Computed values

At the PBE0-D3(BJ)//ωB97X-D3(BJ) level, the gas-phase addition MoO2F2 + HCHO → Mo(HCOO)(OH)F2 (remark: not checked against measurements) shows a transition-state enthalpy at 298 K (relative to the separated reactants, triplet path, step 2 of 2) of 223.0 kJ/mol.
At the r2SCAN+rVV10 level, the reaction O-[C4H12NSi]* + Ta(NMe2)5 → O-Ta(NMe2)4* + [C4H12NSi]NMe2 (Ta(NMe2)5 = pentakis(dimethylamido)tantalum) at a full inhibitor layer of bis(dimethylamino)dimethylsilane (bound by SiMe2(NMe2)2 + H* → SiC4H12N* + C2H7N; 2.1 per nm²), less one molecule per cell, on a-SiO2 with an OH site density of 4.1 sites/nm² (1.45 nm² supercell) (remark: not checked against measurements; one patch of a glass that a learned potential made; the reference layer relaxed to a lower form; the slab has a lower form) shows a reaction energy (from the separated reactants to the adsorbed products) of 0.12 eV and a reaction energy (from the separated reactants to the separated products) of -0.01 eV.